Computed values

crystal, space group, case, method, largest span Ω of the ¹⁹F magnetic shielding tensor [ppm]
BaPdF4, P4/mbm, element: F, an NMR calculation (GIPAW in PBEsol), 664